Simulation summary

Formula	Space group	Functional	Bulk modulus K [GPa]
Al3 As2 Ga2 Sb3	R3m	PET-OMAD-S+D3(BJ) (machine-learned potential)	59
Co3 Fe6 Mn1 Ni6	I4mm	MEAM (force field)	186
Al2 N6 Sc3 Y1	Cm	MACE-MPA-0 (machine-learned potential)	156
Ba2 Ca1 O4 Sr1	P4/mmm	DFT-LDA	95
Ru3 Sb2 Ti2	R3m	SevenNet-0 (machine-learned potential)	163
Pt1 Si2 Ti2	P4/mbm	HSE06 hybrid DFT	188
Ag3 Co1 Cu2	P3m1	EAM (force field)	122
Ag1 W6	R-3	PET-OMAD-S (machine-learned potential)	276
Zr6C5O	C2/m	r2SCAN meta-GGA	227
Ca3MgS4	Cmmm	r2SCAN meta-GGA	65
Cr1 N2 Nb2 Ta1	P4/nmm	DFT (PBEsol)	288
Co1 Fe5 Ni2 Pd2	P4/mmm	MACE-MPA-0 (machine-learned potential)	160